## interstitial carbon near the interfaces of SiO₂ on the polar basal faces of 4H-SiC, 1.0 Å into the amorphous SiO2 from interface 1, the Si face, (0001), of 4H-SiC against SiO2, bonded to 1 H + 1 O + 1 Si at charge +2, bonded to 1 O + 3 Si at charge -2
HISS results
remark: one site in one model; one charge is only metastable; the defect moves or rebonds away from this site; the same calculation in HSE06 missed its lab check
ε(0/-2) − E_VBM, 4H-SiC: 4.49 eV